Simulation summary

ScAgP2S6 (P-31c)
functional: r²SCAN
calculated energy band gap: 2.12 eV

InGaAlAs3(11-20) surface (P3m1), 10.3 Å film
functional: HSEsol
calculated energy band gap: 1.37 eV